PBEsol on HSE06 bands+SOC predicts that InBN₂ (P4̄m2, tetragonal) has a hole mobility at 300 K (in the basal plane) of 88.10 cm²/(V s), a hole mobility at 300 K (along c) of 83.88 cm²/(V s), a hole mobility at 300 K (in the strained plane, on average) of 88.10 cm²/(V s) and a hole mobility at 300 K (normal to the strained plane) of 83.88 cm²/(V s).